Calculations on a neutral Au-on-Sc antisite defect in ordered Mg1.5Zn0.5ScAu in P-4m2 (supercell size: 32 atoms) with DFT-r2SCAN yield an electronic DOS in a window of about ±0.4 eV centered on the Fermi energy of 0.474 states/eV per atom.
With DFT (LDA), we obtain for a Zn dopant on a Pt site in PtPdAgGa in P4mm (Zn doping level: 25%) an electronic DOS in a window of about ±0.4 eV centered on the Fermi energy of 0.315 states/eV per atom.
With r²SCAN+D3(BJ), we obtain for Pt4Cu5Ge in P-1 an electronic DOS in a window of about ±0.4 eV centered on the Fermi energy of 0.314 states/eV per atom.
With r²SCAN+D3(BJ)-ATM, we obtain for Sr substituting for Y in Y2Mo2O7 in Fd-3m (1 in 8) an electronic DOS in a window of about ±0.4 eV centered on the Fermi energy of 0.235 states/eV per atom, a spin polarization near EF of 99.94 %, a total magnetic moment per cell of 15 μB and a highest spin magnetic moment among all atomic sites of 1.308 μB.
Calculations on a neutral vacant Mn site (next to 2 Fe and 10 Mn) in Mn7Fe in Fm-3m (supercell size: 32 atoms) with DFT-r2SCAN yield an electronic DOS in a window of about ±0.4 eV centered on the Fermi energy of 0.806 states/eV per atom, a spin polarization near EF of -58.19 % and a highest spin magnetic moment among all atomic sites of 3.910 μB.
Calculations on Cu5SbAs2Se8 in P1 (middle pair) with DFT-HSE06 yield an electronic DOS in a window of about ±0.4 eV centered on the Fermi energy of 0.325 states/eV per atom.
Calculations on the neutral Bi self-interstitial in Pd6AgBi in P4/mmm (supercell size: 32 atoms) with MVS yield an electronic DOS in a window of about ±0.4 eV centered on the Fermi energy of 0.477 states/eV per atom.
Calculations on a Bi dopant on an Au site in Pd2AuSe3 in P-3m1 (site fraction 1/6) with TASK yield an electronic DOS in a window of about ±0.4 eV centered on the Fermi energy of 0.216 states/eV per atom.
Calculations on a Bi dopant on a Zr site in MgZr3N in Pm-3m (site fraction 1/24) with r²SCAN+SOC yield an electronic DOS in a window of about ±0.4 eV centered on the Fermi energy of 0.592 states/eV per atom.
Calculations on La4NP2Sb in Cmcm with DFT-r2SCAN yield an electronic DOS in a window of about ±0.4 eV centered on the Fermi energy of 0.137 states/eV per atom.
With DFT-r2SCAN, we obtain for Mn2FePtNi4 in Cmmm an electronic DOS in a window of about ±0.4 eV centered on the Fermi energy of 0.518 states/eV per atom, a spin polarization near EF of -35.99 %, an arithmetic mean of the Voigt and Reuss shear moduli of 83.14 GPa, a Young's modulus (Voigt–Reuss–Hill average) of 216.9 GPa, a highest spin magnetic moment among all atomic sites of 3.750 μB and an E_mix (ref. Mn3PtNi4 and Fe3PtNi4, both Cmmm) of 5.608 meV atom⁻¹.
With DFT-PBEsol, we obtain for a neutral vacant Ba site in BaPtIn5 in P4/mmm (supercell size: 28 atoms) an electronic DOS in a window of about ±0.4 eV centered on the Fermi energy of 0.404 states/eV per atom.
With DFT-r2SCAN, we obtain for ScRh2Pt in P4/mmm an electronic DOS in a window of about ±0.4 eV centered on the Fermi energy of 0.802 states/eV per atom.
Calculations on Cd substituting for Mg in Mg2AuZn3 in R-3m (1 in 8) with DFT-HSE06 yield an electronic DOS in a window of about ±0.4 eV centered on the Fermi energy of 0.211 states/eV per atom.
With DFT (LDA), we obtain for a K dopant on a Sc site in AlB2-type ScB2 (site fraction 1/8) an electronic DOS in a window of about ±0.4 eV centered on the Fermi energy of 0.319 states/eV per atom.
Calculations on a neutral vacant Sr site in Sr2CaAu4Ga3 in P-4m2 (supercell size: 30 atoms) with DFT-HSE06 yield an electronic DOS in a window of about ±0.4 eV centered on the Fermi energy of 0.405 states/eV per atom.
With BEEF-vdW, we obtain for a neutral vacant Ru site in RuCo2CuAl4 in P4/mmm (supercell size: 32 atoms) an electronic DOS in a window of about ±0.4 eV centered on the Fermi energy of 0.459 states/eV per atom.
With HSE03, we obtain for a neutral Si interstitial in SnSi15 in P3m1 (64-atom cell) (remark: doubtful: a label or description may not fit the structure that was computed) an electronic DOS in a window of about ±0.4 eV centered on the Fermi energy of 0.070 states/eV per atom.
With DFT-PBEsol, we obtain for a Bi dopant on a Te site (site 1 of 3) in a sheet of V2Te3 (Bi doping level: 5.56%) an electronic DOS in a window of about ±0.4 eV centered on the Fermi energy of 0.628 states/eV per atom.
With rMS-RPBEl, we obtain for Mo2Ru3Co3 in P-6m2 an electronic DOS in a window of about ±0.4 eV centered on the Fermi energy of 0.833 states/eV per atom.
With optB86b-vdW, we obtain for W in Pm-3n an electronic DOS in a window of about ±0.4 eV centered on the Fermi energy of 0.439 states/eV per atom.
With OFR2, we obtain for Pt substituting for Cu in TiCo4Cu in F-43m (1 in 4) (remark: doubtful) an electronic DOS in a window of about ±0.4 eV centered on the Fermi energy of 1.088 states/eV per atom, a spin polarization near EF of -57.97 %, a total magnetic moment per cell of 19.15 μB and a highest spin magnetic moment among all atomic sites of 1.406 μB.
With r²SCAN+rVV10, we obtain for SrZn3 in C2/m an electronic DOS in a window of about ±0.4 eV centered on the Fermi energy of 0.446 states/eV per atom.
Calculations on BaPtBiO6 in P312 with DFT-r2SCAN yield an electronic DOS in a window of about ±0.4 eV centered on the Fermi energy of 0.620 states/eV per atom.